{"formula": "α-cristobalite SiO2(101) with 2.4 OSiMe3 and 2.4 OH per nm²", "case": "band of the symmetric Si-C stretch of CH3 bonded to Si (mixed with the symmetric Si-O stretch of O bonded to two Si; 4 modes per cell), 1.6 nm² cell", "xc": "rev-vdW-DF2", "remark": "not checked against measurements; one of several forms of this termination; less sure, as it couples to atoms that were held", "per-cell infrared absorption intensity for light polarized normal to the surface [km/mol]": 15}